DFT results

gaseous GeH3F⁻, doublet, anion of: fluorogermane
functional: ωB97X-D3(BJ)
remark: the ion is at best metastable
shortest Ge-H distance (center to ligand): 1.568 Å
longest Ge-H distance (center to ligand): 1.666 Å
Ge-F distance: 1.946 Å
smallest F-Ge-H angle: 94 degrees
largest F-Ge-H angle: 161 degrees
smallest H-Ge-H angle: 98 degrees

gaseous GeH3(NEtMe)
functional: PBE0-D3(BJ)
shortest Ge-H distance (centre to ligand): 1.527 Å
longest Ge-H distance (centre to ligand): 1.543 Å
Ge-N distance (centre to ligand): 1.836 Å
intrinsic atomic orbital charge on the central Ge: 0.62 e
Bader charge on the central Ge: 1.60 e

gaseous GeH3(OEt)
functional: PBE0-D3(BJ)
shortest Ge-H distance (centre to ligand): 1.522 Å
longest Ge-H distance (centre to ligand): 1.533 Å
Ge-O distance (centre to ligand): 1.775 Å
intrinsic atomic orbital charge on the central Ge: 0.75 e
Bader charge on the central Ge: 1.68 e